With r²SCAN, we obtain for the Rh2Si-terminated MnP-type RhSi(101) / 4 atomic planes of hcp Ru(0001) / Rh2Si-terminated MnP-type RhSi(101) junction (listed from the bottom up, matched at 3:12:3 surface cells, strained by up to 2.8%, close-packed rows parallel, the two leads twinned) (remark: an idealized interface) an interlayer spacing (between the lower RhSi and the Ru) of 2.19 Å.